First-principles data

With r2SCAN meta-GGA, we obtain for non-crystalline Fe86P14 (remark: a learned potential made the glass) a density of 7.259 g/cm³, an average atomic coordination of 12.4, a mean bond length ⟨d⟩ of 2.569 angstrom and an energy of formation from the elements of -0.0423 eV/atom.
With r²SCAN with HSE06's shift, we obtain for S60Se35P5 glass (remark: a learned potential made the glass) a refractive index at 1550 nm of 2.268.